At the r²SCAN level, hexagonal Mg3IrPt2In3 (P-62m, no. 189) shows an electrons per atom (filled shells, In 5p) of 2.5 and a band centre from the Fermi level (filled shells, In 5p) of -3.44 eV.

According to r²SCAN+U, monoclinic PbIn2NpBr8 (P2/m, no. 10) has an electrons per atom (filled shells, Pb 6s) of 2.0, a band centre from the valence band top (filled shells, Pb 6s) of -7.52 eV, an electrons per atom (filled shells, Pb 6p) of 1.3, an electrons per atom (filled shells, In 5s) of 1.9, a band centre from the valence band top (filled shells, In 5s) of -2.44 eV and an electrons per atom (filled shells, In 5p) of 0.8.